Simulation summary

According to HSE06@PBE, an ultrathin sheet of Ga5InSe6 (Cm) (layer count 2) has a calculated energy gap of 2.2 eV.